{"formula": "adsorbate-free Co(0001)", "case": "F atom (in F5Mo; bonded to Mo) of reacted MoF6 (split into F5Mo (on Co) and F (on Co)), 1.19 nm⁻² coverage", "xc": "r²SCAN+rVV10", "remark": "other products may be lower", "length of the F–Mo bond [angstrom]": 1.85, "Δz above the uppermost heavy atom of the adsorbate-free surface [angstrom]": 3.8}
{"formula": "hydroxylated α-Al2O3(0001) (15.3 bridging OH/nm²)", "case": "F atom (in F4HMoO; bonded to Mo; accepting an H bond from O; one of 3 alike) of the adsorbed product of the step O-MoF5* + H2O → O-MoF4(OH)* + HF (earlier: MoF6 binds at O-H and loses F as HF), 0.73 nm⁻² coverage", "xc": "r²SCAN+rVV10", "remark": "the product may have lower forms", "length of the F–Mo bond [angstrom]": 1.89, "H···A hydrogen-bond length (accepted from O) [angstrom]": 1.88, "Δz above the uppermost heavy atom of the adsorbate-free surface [angstrom]": 2.5}
{"formula": "adsorbate-free W(110)", "case": "F atom (bonded to Mo, and to W of the surface; one of 2 alike) of intact adsorbed MoF6, 0.88 nm⁻² coverage", "xc": "r²SCAN+rVV10", "remark": "partly dissociated, with a bond stretched by over 18%; at best metastable, as a reacted form is lower", "length of the F–Mo bond [angstrom]": 2.14, "r(F_ads–W_surf) [angstrom]": 2.01, "Δz above the uppermost heavy atom of the adsorbate-free surface [angstrom]": 2.1}
{"formula": "Mo(110) slab with a p(2×1) array of O adatoms in threefold-coordinated hollows (½ monolayer)", "case": "F atom (in F4Mo; bonded to Mo; one of 3 alike) of reacted MoF6 (split into F4Mo (on Mo and O) and 2 × F (on Mo)), 0.89 nm⁻² coverage", "xc": "r²SCAN+rVV10", "remark": "other products may be lower", "length of the F–Mo bond [angstrom]": 1.85, "Δz above the uppermost heavy atom of the adsorbate-free surface [angstrom]": 2.4}
{"formula": "bare, unpassivated (-111) surface of the monoclinic polymorph of HfO2", "case": "F atom (in F5Mo; bonded to Mo, and to 2 Hf of the surface) of the adsorbed product of the step MoF6 → MoF5* + F*, 0.76 nm⁻² coverage", "xc": "r²SCAN+rVV10", "remark": "the product may have lower forms", "length of the F–Mo bond [angstrom]": 2.08, "distance from F to the nearest surface Hf atom [angstrom]": 2.35, "d_max(F–Hf_surf) [angstrom]": 2.61, "Δz above the uppermost heavy atom of the adsorbate-free surface [angstrom]": 0.6}
{"formula": "bare Ru(0001)", "case": "F atom (bonded to Mo) of intact adsorbed MoF6, coverage 0.99 per nm²", "xc": "r²SCAN+rVV10", "remark": "at best metastable, as a reacted form is lower", "length of the F–Mo bond [angstrom]": 1.88, "Δz above the uppermost heavy atom of the adsorbate-free surface [angstrom]": 3.9}
{"formula": "bare CoSi2(111), ending in a Si-Co-Si trilayer", "case": "F atom (in F4Mo; bonded to Mo; one of 3 alike) of reacted MoF6 (split into F4Mo (on Co and Si) and 2 × F (on Si)), coverage 0.91 per nm²", "xc": "r²SCAN+rVV10", "remark": "other products may be lower", "length of the F–Mo bond [angstrom]": 1.84, "Δz above the uppermost heavy atom of the adsorbate-free surface [angstrom]": 2.5}
{"formula": "bare NiSi(010), in the setting Pnma, whose b is the shortest axis", "case": "F atom (in F5Mo; bonded to Mo, and to Ni of the surface) of reacted MoF6 (split into F4Mo (on Ni and Si) and 2 × F (on Si)), coverage 0.89 per nm²", "xc": "r²SCAN+rVV10", "remark": "the thin slab distorts; the surface is metastable, as it has a lower form; other products may be lower", "length of the F–Mo bond [angstrom]": 1.93, "r(F_ads–Ni_surf) [angstrom]": 2.06, "Δz above the uppermost heavy atom of the adsorbate-free surface [angstrom]": 2.2}